Q: What does DFT (r2SCAN) give for cubic CaMgAgLa (F-43m, no. 216) (remark: without LO-TO splitting)?
A: The top zone-centre optical mode is 207 1/cm.

Task: estimate the DD-PBE0 result for Cd2Zn3S2Se3 (Imm2) (-0.75% uniaxial strain along [010]).
Answer: calculated minimum vertical band gap 2.055 eV

Task: estimate the HSE06+D3(BJ) result for VSn2S3Se3 (R3) (+2.4% biaxial strain in the (0001) plane).
Answer: average DOS within approximately ±0.2 eV of the Fermi level 0.225 states/eV per atom, elastic strain energy 11.64 meV/atom and average in-plane stress (tensile positive) 3.499 GPa

Q: What does r²SCAN+SOC give for trigonal Ag2SnH6 (P-3m1, no. 164)?
A: The average DOS within approximately ±0.2 eV of the Fermi level is 0.104 states/eV per atom.

Q: What does DFT (PBEsol) give for rhombohedral Ge5S2Se2Te (R3m, no. 160)?
A: The ΘD (elastic) is 280.3 K.

Task: estimate the DFT (PBEsol) result for monoclinic KRbNa2ZrS3Se (Cm, no. 8).
Answer: polarization-averaged long-wavelength refractive index 1.748

Task: estimate the DFT (PBEsol) result for tetragonal Sc3Zn2Ga (P4/mmm, no. 123).
Answer: bulk elastic modulus 85 GPa

Task: estimate the HISS result for Heusler TiCu2Al (+3% uniaxial deformation along [110], cell otherwise fixed).
Answer: calculated band gap Eg 0.00 eV